crystal & space group & method & result \\
\hline
triclinic C$_{16}$H$_{24}$Mn$_{3}$N$_{22}$O$_{10}$ & P-1 & HSE06 & theoretical direct gap E$_{g}$^dir 2.55 eV \\
rhombohedral silver tin diselenide & R-3m & r2SCAN & ε″ (interband, 3 eV) 12; ε″ (interband, 5 eV) 7.5 \\
tetragonal Ca$_{2}$Ir$_{3}$PtSn$_{4}$ & P-4m2 & r2SCAN & E$_{form}$ -0.6 eV per atom \\
monoclinic Y$_{2}$RuGa$_{2}$ & C2/m & r2SCAN & G-modulus 29.3 GPa; Young's modulus (Y) 79.0 GPa; Poisson ratio (ν) 0.35; crystal density 6.60 g/cc; incompressibility K 83.7 GPa; A^U 4.6 \\
orthorhombic Mg$_{5}$HfPd$_{6}$ & Immm & r2SCAN & D(E$_{F}$) with spin-orbit interaction 0.43 per eV per atom \\
monoclinic TlNpBr$_{5}$ & C2/c & r²SCAN+U & theoretical VBM–CBM gap 1.5 eV \\
monoclinic InAl$_{2}$Sb$_{3}$ & Cc & r²SCAN+rVV10 & G-modulus 28.7 GPa; Young's modulus (Y) 73.0 GPa; Poisson ratio (ν) 0.27; crystal density 4.80 g/cc; incompressibility K 53.6 GPa; A^U 0.50 \\
La3MgAg4 & P4/mmm & r2SCAN & reflectance at a wavelength of 450 nm 52 %; reflectance at a wavelength of 550 nm 54 %; reflectance at a wavelength of 633 nm 58 %; reflectance at a wavelength of 650 nm 59 % \\